Calculated properties

1. manganese monoboride(0 0 1) slab [Cmcm, #63], 13.2 Å slab: r²SCAN+rVV10 magnetization M 1.11 μ_B/atom
2. vanadium(III) chloride [R-3, #148], 2D form, number of layers: 1: vdW-DF2 magnetization M 0.50 μ_B/atom
3. Nb4CrN5(0 0 1) slab [I4/m, #87], 4.3 Å slab: HSE12s magnetization M 0.31 μ_B/atom
4. VMn3Te8 [R-3m, #166], 2D form, 2L: r²SCAN+rVV10 magnetization M 0.89 μ_B/atom
5. CoCu(11-20) slab [R-3m, #166], 7.4 Å slab: r²SCAN+rVV10 magnetization M 0.94 μ_B/atom
6. EuPdGe3 [I4mm], (100) surface, 4.4 Å film: GGA-PBEsol magnetization M 1.36 μ_B/atom
7. Rh2Ni(0 0 1) slab [Pmmn, #59], 15.5 Å slab: HSE03 magnetization M 0.89 μ_B/atom
8. CoNiGe [P-62m], (10-10) surface, 22.8 Å film: HSE magnetization M 0.54 μ_B/atom
9. Co2Al [Cmmm]: r²SCAN magnetization M 0.87 μ_B/atom
10. Fe2C, (010) film, about 10 Å thick, with Cr for the outermost Fe: HSE magnetization M 1.54 μ_B/atom
11. Np2NSb(11-20) slab [R-3m, #166], 8.3 Å slab: DFT-LDA magnetization M 1.92 μ_B/atom
12. Cs2CuMnI6 [I4/mmm, #139]: r²SCAN+rVV10 magnetization M 0.40 μ_B/atom